{"compound": "α-cristobalite SiO2(101) at a hydroxyl coverage of 4.9 nm⁻² (one OH per silanol Si)", "system": "reaction O-Ta(NMe2)4* → O-TaH(NMe2)3* + MeN=CH2 (β-hydride elimination; following O-H* + Ta(NMe2)5 → O-Ta(NMe2)4* + HNMe2; the grafted Ta is bonded to one O of the surface), 1.63 nm² surface cell", "method": "r²SCAN+rVV10", "remark": "the saddle may be that of another motion; so low a frequency is only rough", "lower limit on ν_i of the TS imaginary mode [1/cm]": 176}